PBEsol gives ordered Ge2.5Si0.5N4 (I-4) ((100)-plane biaxial strain: -4.5%, cell clamped out of plane) an energy relative to the unstrained cell of 63.74 meV/atom and a mean in-plane stress, positive in tension of -21.29 GPa.

MACE-MPA-0 (machine-learned potential) gives MnFePtCo (P4mm) a bulk modulus of 183 GPa.